PET-OMAD-S (machine-learned potential) run on monoclinic Be1 Se1 Te3 Zn3 (Cm, monoclinic) finished: formation energy = -0.4 eV per atom
PET-OMat-S (machine-learned potential) run on tetragonal Au4 Sc1 Y3 (P4/mmm, tetragonal) finished: formation energy = -0.9 eV per atom